Compound & Symmetry & Theory & Remark & Electron effective mass [mₑ] \\
\hline
A-lanthanum oxide & - & DFT (PBEsol) & doubtful & 1.28 \\
C14H4O12 & #2 & rVV10 & doubtful & 2.95 \\